First-principles data

cubic BaSrGaSbO6 (F-43m), (100) face, against: water | r2SCAN+rVV10 (remark: from the mean of two faces 2.4 eV apart; about 1.9 eV more on a face of like energy) | ionisation energy I at the semilocal level 5.18 eV | semi-local DFT electron affinity (EA) 3.56 eV